Computed values

| crystal | symmetry | theory | remark | result |
|---|---|---|---|---|
| Ag3SeO3F3 | R3 | r2SCAN + SOC | The undoped crystal's own electrons and holes change the coefficient by 10 μV/K or more up to 10²¹ per cm³ at 300 K, up to 10²¹ at 600 K and up to 10²¹ at 900 K, and the second set's often at heavier doping and lower temperature too. Those values, of which some even have their sign reversed, hang on the overlap, and on giving electrons and holes the same relaxation time. r2SCAN can close a real gap. HSE06 gives these bands a gap of 0.95 eV; The holes are so heavy that they may hop rather than move in bands, which the calculation assumes | intrinsic electrical conductivity in the a direction divided by the relaxation time at room temperature 5.8 ×10¹⁸ per Ω m s; intrinsic electrical conductivity in the a direction divided by the relaxation time at 600 K 10 ×10¹⁸ per Ω m s; intrinsic electrical conductivity in the a direction divided by the relaxation time at 900 K 15 ×10¹⁸ per Ω m s; relaxation-time-normalized electrical conductivity of the undoped crystal parallel to the c axis at room temperature 4.0 ×10¹⁸ per Ω m s; relaxation-time-normalized electrical conductivity of the undoped crystal parallel to the c axis at 600 K 8.0 ×10¹⁸ per Ω m s; relaxation-time-normalized electrical conductivity of the undoped crystal parallel to the c axis at 900 K 13 ×10¹⁸ per Ω m s |
| HgAg2SiO4 | Fmm2 | r2SCAN + SOC | The undoped crystal's own electrons and holes change the coefficient by 10 μV/K or more up to 10²⁰ per cm³ at 300 K, up to 10²¹ at 600 K and up to 10²¹ at 900 K, and the second set's often at heavier doping and lower temperature too. Those values, of which some even have their sign reversed, hang on the gap, and on giving electrons and holes the same relaxation time. r2SCAN usually makes a gap too narrow. HSE06 gives these bands a gap of 1.09 eV | relaxation-time-normalized electrical conductivity of the undoped crystal parallel to the c axis at room temperature 0.59 ×10¹⁸ per Ω m s; relaxation-time-normalized electrical conductivity of the undoped crystal parallel to the c axis at 600 K 2.4 ×10¹⁸ per Ω m s; relaxation-time-normalized electrical conductivity of the undoped crystal parallel to the c axis at 900 K 5.1 ×10¹⁸ per Ω m s |